First-principles data

- amorphous SiO2 with 4.1 Si-CH3 per nm², recoil ejection of H from the surface, 5.086 eV H recoil perpendicular to and away from the surface, outermost site, 1 H–C surface bond, cell area 1.45 nm², 0 K, one run: r²SCAN molecular dynamics (remark: a learned potential made the glass) magnetic moment from the spin density inside the H's atomic spheres at a simulation time of 1.83 fs 0.00 μB, magnetic moment from the spin density inside the H's atomic spheres at a simulation time of 4.27 fs 0.00 μB, magnetic moment from the spin density inside the H's atomic spheres at a simulation time of 8.17 fs 0.32 μB, magnetic moment from the spin density inside the H's atomic spheres at a simulation time of 16.93 fs 0.37 μB, magnetic moment from the spin density inside the H's atomic spheres at a simulation time of 31.77 fs 0.38 μB